First-principles data

Q: What does r2SCAN meta-GGA give for BaRh3Ga2 (P6/mmm)?
A: The resistivity rise at 300 K is 0.35 % per K, the resistivity at 77 K is 2.5 μΩ cm, the resistivity of 8nm wire along best of three axes at 300 K is 9.2 μΩ cm, the current weighted mean free path at 300 K is 10 nm, the Drude lifetime at 300 K is 14 fs and the electronic thermal conductivity by Wiedemann Franz at 300 K is 57 W/(m K).

Q: What does r2SCAN meta-GGA give for BaPd2P4 (I4/mmm)?
A: The resistivity rise at 300 K is 0.37 % per K, the resistivity at 77 K is 8.2 μΩ cm, the resistivity of 8nm wire along best of three axes at 300 K is 65 μΩ cm, the current weighted mean free path at 300 K is 6.9 nm, the Drude lifetime at 300 K is 12 fs and the electronic thermal conductivity by Wiedemann Franz at 300 K is 15 W/(m K).